{"formula": "WPt₉Cu₂", "sg": "P4/mmm", "xc": "r2SCAN meta-GGA", "average volume of tungsten atoms by Bader partitioning [Å³]": 12.2, "average volume of platinum atoms by Bader partitioning [Å³]": 16.0, "average volume of copper atoms by Bader partitioning [Å³]": 10.1}
{"formula": "WAl", "sg": "Fd3̄m", "xc": "r2SCAN meta-GGA", "average volume of tungsten atoms by Bader partitioning [Å³]": 22.8, "average volume of aluminum atoms by Bader partitioning [Å³]": 7.3}
{"formula": "Cs₂Ag₂ZrSe₄", "sg": "C222", "xc": "r²SCAN+rVV10", "average volume of cesium atoms by Bader partitioning [Å³]": 37.4, "average volume of silver atoms by Bader partitioning [Å³]": 23.3, "average volume of zirconium atoms by Bader partitioning [Å³]": 14.9, "average volume of selenium atoms by Bader partitioning [Å³]": 36.0}
{"formula": "Sc₃HfCo₈", "sg": "R3m", "xc": "r2SCAN meta-GGA", "average volume of scandium atoms by Bader partitioning [Å³]": 10.5, "average volume of hafnium atoms by Bader partitioning [Å³]": 14.2, "average volume of cobalt atoms by Bader partitioning [Å³]": 14.7}
{"formula": "MgZr2F10", "sg": "C2/c", "xc": "r2SCAN meta-GGA", "average volume of magnesium atoms by Bader partitioning [Å³]": 4.8, "average volume of zirconium atoms by Bader partitioning [Å³]": 9.7, "average volume of fluorine atoms by Bader partitioning [Å³]": 14.8}
{"formula": "LiV2O5", "sg": "Pmn21", "xc": "r²SCAN+U", "average volume of lithium atoms by Bader partitioning [Å³]": 3.8, "average volume of vanadium atoms by Bader partitioning [Å³]": 7.3, "average volume of oxygen atoms by Bader partitioning [Å³]": 15.2}
{"formula": "C32H20N4", "sg": "P-1", "xc": "r²SCAN+rVV10", "average volume of carbon atoms by Bader partitioning [Å³]": 10.9, "average volume of hydrogen atoms by Bader partitioning [Å³]": 6.4, "average volume of nitrogen atoms by Bader partitioning [Å³]": 16.4}
{"formula": "Tl2GeCl4", "sg": "I4/mmm", "xc": "r²SCAN+rVV10", "average volume of thallium atoms by Bader partitioning [Å³]": 33.2, "average volume of germanium atoms by Bader partitioning [Å³]": 14.8, "average volume of chlorine atoms by Bader partitioning [Å³]": 30.7}
{"formula": "Mg₂NiIr₅B₂", "sg": "P4/mbm", "xc": "r2SCAN meta-GGA", "average volume of magnesium atoms by Bader partitioning [Å³]": 5.0, "average volume of nickel atoms by Bader partitioning [Å³]": 9.9, "average volume of iridium atoms by Bader partitioning [Å³]": 18.8, "average volume of boron atoms by Bader partitioning [Å³]": 6.3}
{"formula": "Ag₂F₃", "sg": "C2/c", "xc": "r2SCAN meta-GGA", "average volume of silver atoms by Bader partitioning [Å³]": 17.2, "average volume of fluorine atoms by Bader partitioning [Å³]": 12.9}
{"formula": "ordered BaMg₁.₅Zn₀.₅Sn₂", "sg": "P4̄m2", "xc": "r2SCAN meta-GGA", "average volume of barium atoms by Bader partitioning [Å³]": 29.7, "average volume of magnesium atoms by Bader partitioning [Å³]": 8.2, "average volume of zinc atoms by Bader partitioning [Å³]": 21.6, "average volume of tin atoms by Bader partitioning [Å³]": 44.4}
{"formula": "rubidium calcium niobate", "sg": "P4/mmm", "xc": "r2SCAN meta-GGA", "average volume of rubidium atoms by Bader partitioning [Å³]": 28.1, "average volume of calcium atoms by Bader partitioning [Å³]": 12.4, "average volume of niobium atoms by Bader partitioning [Å³]": 9.0, "average volume of oxygen atoms by Bader partitioning [Å³]": 15.0}
{"formula": "RbLiMnBr4", "sg": "P21/m", "xc": "r²SCAN+U+rVV10", "average volume of rubidium atoms by Bader partitioning [Å³]": 29.1, "average volume of lithium atoms by Bader partitioning [Å³]": 3.9, "average volume of manganese atoms by Bader partitioning [Å³]": 14.8, "average volume of bromine atoms by Bader partitioning [Å³]": 41.1}
{"formula": "gadolinium scandium oxide", "sg": "Imma", "xc": "r2SCAN meta-GGA", "average volume of gadolinium atoms by Bader partitioning [Å³]": 15.1, "average volume of scandium atoms by Bader partitioning [Å³]": 8.0, "average volume of oxygen atoms by Bader partitioning [Å³]": 13.4}
{"formula": "AgAu₁₄Ga", "sg": "Amm2", "xc": "r2SCAN meta-GGA", "average volume of silver atoms by Bader partitioning [Å³]": 15.4, "average volume of gold atoms by Bader partitioning [Å³]": 17.9, "average volume of gallium atoms by Bader partitioning [Å³]": 13.3}
{"formula": "Ca₁₆PdAl₁₂", "sg": "Cm", "xc": "r2SCAN meta-GGA", "average volume of calcium atoms by Bader partitioning [Å³]": 19.2, "average volume of palladium atoms by Bader partitioning [Å³]": 43.2, "average volume of aluminum atoms by Bader partitioning [Å³]": 36.5}
{"formula": "Ba3In2O6", "sg": "I4/mmm", "xc": "r2SCAN meta-GGA", "average volume of barium atoms by Bader partitioning [Å³]": 24.0, "average volume of indium atoms by Bader partitioning [Å³]": 13.4, "average volume of oxygen atoms by Bader partitioning [Å³]": 15.4}
{"formula": "MgZrPt", "sg": "Pnma", "xc": "r2SCAN meta-GGA", "average volume of magnesium atoms by Bader partitioning [Å³]": 6.5, "average volume of zirconium atoms by Bader partitioning [Å³]": 15.2, "average volume of platinum atoms by Bader partitioning [Å³]": 35.9}
{"formula": "RbIrCl₆", "sg": "R3̄m", "xc": "r²SCAN+rVV10", "average volume of rubidium atoms by Bader partitioning [Å³]": 26.1, "average volume of iridium atoms by Bader partitioning [Å³]": 13.5, "average volume of chlorine atoms by Bader partitioning [Å³]": 28.1}
{"formula": "Y₂Ru₅GeB₂", "sg": "P4/mbm", "xc": "r2SCAN meta-GGA", "average volume of yttrium atoms by Bader partitioning [Å³]": 12.7, "average volume of ruthenium atoms by Bader partitioning [Å³]": 16.6, "average volume of germanium atoms by Bader partitioning [Å³]": 14.7, "average volume of boron atoms by Bader partitioning [Å³]": 8.2}
{"formula": "KTlSnBr₆", "sg": "P3̄1c", "xc": "r²SCAN+rVV10", "average volume of potassium atoms by Bader partitioning [Å³]": 22.4, "average volume of thallium atoms by Bader partitioning [Å³]": 33.5, "average volume of tin atoms by Bader partitioning [Å³]": 14.7, "average volume of bromine atoms by Bader partitioning [Å³]": 40.9}
{"formula": "NaBaAuSnS₄", "sg": "I4̄", "xc": "r²SCAN+rVV10", "average volume of sodium atoms by Bader partitioning [Å³]": 10.0, "average volume of barium atoms by Bader partitioning [Å³]": 27.0, "average volume of gold atoms by Bader partitioning [Å³]": 26.7, "average volume of tin atoms by Bader partitioning [Å³]": 17.6, "average volume of sulfur atoms by Bader partitioning [Å³]": 29.9}
{"formula": "ZrIrPdSn", "sg": "F4̄3m", "xc": "r2SCAN meta-GGA", "average volume of zirconium atoms by Bader partitioning [Å³]": 12.8, "average volume of iridium atoms by Bader partitioning [Å³]": 22.6, "average volume of palladium atoms by Bader partitioning [Å³]": 17.9, "average volume of tin atoms by Bader partitioning [Å³]": 17.3}
{"formula": "Ba₂ThCd₂Sb₄", "sg": "C2/m", "xc": "r²SCAN+rVV10", "average volume of barium atoms by Bader partitioning [Å³]": 29.7, "average volume of thorium atoms by Bader partitioning [Å³]": 25.0, "average volume of cadmium atoms by Bader partitioning [Å³]": 23.1, "average volume of antimony atoms by Bader partitioning [Å³]": 42.2}